SiAs<sub>2</sub>Te<sub>4</sub> [R-3m] by r²SCAN+rVV10 => 400–700 nm absorption cross section per volume of a sphere in water in the small-particle limit 6.1 μm²/μm³, 700–1350 nm absorption cross section per volume of a sphere in water in the small-particle limit 2.1 μm²/μm³